Calculations on LaYAl₂O₆ (P4/mmm) (at 5 GPa) with DFT-PBE yield a conduction-band effective mass of 0.51 m₀.
Calculations on Sn₂ZrTiO₆ (P4mm) with DFT-r2SCAN (remark: doubtful) yield a conduction-band effective mass of 0.54 m₀.
Calculations on ordered Ge₀.₂₅Si₀.₇₅O₂ (P2/m) with optB88-vdW yield a conduction-band effective mass of 0.44 m₀.
Calculations on InGa3O6 (Cm) (-2% uniaxial strain along [100]) with DFT-PBE yield a conduction-band effective mass of 0.20 m₀.
With DFT-r2SCAN, we obtain for HfTiN₂Cl₂ (Pmm2) (remark: doubtful) a conduction-band effective mass of 0.52 m₀.
Calculations on ordered Sn₀.₅Si₀.₅Se₂ (P2) with PBE+D3 (remark: doubtful) yield a conduction-band effective mass of 1.04 m₀.
Calculations on ordered Cd₀.₅Hg₀.₅S (Cm) with GLLB-SC yield a conduction-band effective mass of 0.10 m₀.
With DFT-PBE, we obtain for BAl₂PAs₂ (Imm2) (remark: doubtful) a conduction-band effective mass of 0.36 m₀.
With DFT-PBEsol, we obtain for anatase HfO2 (I41/amd) (-1% biaxial strain in the (001) plane) a conduction-band effective mass of 0.60 m₀.
Calculations on TiSiC₂ (P6₃mc) with DFT-PBEsol yield a conduction-band effective mass of 0.66 m₀.
Calculations on ordered AlP₀.₅As₀.₅ (R3m) with DFT-PBE yield a conduction-band effective mass of 0.33 m₀.
Calculations on LuInGa₂O₆ (P3̄m1) with DFT-PBE yield a conduction-band effective mass of 0.27 m₀.
With DFT-PBEsol, we obtain for PbFCl (P6₃/mmc) (+0.5% uniaxial strain along [0001]) (remark: doubtful) a conduction-band effective mass of 0.58 m₀.
Calculations on bismuth disulfide (C2/m) with DFT-PBE yield a conduction-band effective mass of 0.35 m₀.
With DFT-PBE, we obtain for HfNiSi (F4̄3m) (-1.5% biaxial strain in the (001) plane) (remark: doubtful) a conduction-band effective mass of 0.67 m₀.
With TPSS, we obtain for SnGe₂O₆ (C2) (-2.4% biaxial strain in the (001) plane) a conduction-band effective mass of 0.40 m₀.
With optB88-vdW, we obtain for NaScHf₂O₆ (I4̄2m) (at 16 GPa) (remark: doubtful) a conduction-band effective mass of 4.13 m₀.
Calculations on YTaO4 (I-4m2) with DFT-PBE (remark: doubtful) yield a conduction-band effective mass of 0.50 m₀.
Calculations on InSc₂AlN₄ (P4̄m2) (-2.25% uniaxial strain along [100]) with DFT-PBE yield a conduction-band effective mass of 0.32 m₀.
Calculations on MgCd₂SnO₄ (Amm2) with r2SCAN+D3(BJ) yield a conduction-band effective mass of 0.38 m₀.
With revTPSS, we obtain for HfZr2TiO8 (C222) a conduction-band effective mass of 0.85 m₀.
With DFT-PBEsol, we obtain for YAlN₂ (R3̄m) a conduction-band effective mass of 0.30 m₀.
With PBE+D3(BJ), we obtain for Al₂NP (Pmn2₁) (remark: doubtful) a conduction-band effective mass of 0.26 m₀.
With DFT-PBEsol, we obtain for a nanosheet of PbCdBr₄ (-0.5% biaxial strain in its plane) a conduction-band effective mass of 0.53 m₀.
With r2SCAN+rVV10, we obtain for Lu₂F₃Cl₃ (P6̄m2) a conduction-band effective mass of 0.99 m₀.
Calculations on Ga₂AlP₃ (P6₃mc) with DFT-PBEsol yield a conduction-band effective mass of 0.33 m₀.
With DFT (LDA), we obtain for ordered CdS₀.₈₇₅Se₀.₁₂₅ (P3m1) a conduction-band effective mass of 0.09 m₀.
Calculations on InGa₃Se₃S (P3m1) (-1% biaxial strain in the (0001) plane) with PBE+D3(BJ) yield a conduction-band effective mass of 0.13 m₀.
With DFT-PBEsol, we obtain for Al4PAs3 (Pmm2) (+1.5% biaxial strain in the (001) plane) (remark: doubtful) a conduction-band effective mass of 0.33 m₀.
With DFT-PBEsol, we obtain for Li4AgF5 (C2/m) a conduction-band effective mass of 1.04 m₀.
Calculations on ordered Sc₀.₆₂₅Al₀.₃₇₅N (R3̄m) with DFT-r2SCAN yield a conduction-band effective mass of 0.36 m₀.
Calculations on Ba₂ScTaO₆ (P4/mmm) (-3.6% biaxial strain in the (001) plane, other dimensions held) with DFT-PBE (remark: doubtful) yield a conduction-band effective mass of 0.42 m₀.